First-principles data

r2SCAN gives Ba3 Cr1 N3 [No. 176] a wavelength of the dip in R(λ) of 420 nm and a reflectivity at the dip of 19 %.

r2SCAN+rVV10 gives As1 Au1 La4 Se2 [No. 10] a wavelength of the dip in R(λ) of 590 nm and a reflectivity at the dip of 17 %.

r2SCAN predicts that AgAl5 [P-3m1] has a wavelength of the dip in R(λ) of 690 nm and a reflectivity at the dip of 82 %.

r2SCAN gives Ru3 W1 [No. 194] a wavelength of the dip in R(λ) of 670 nm and a reflectivity at the dip of 59 %.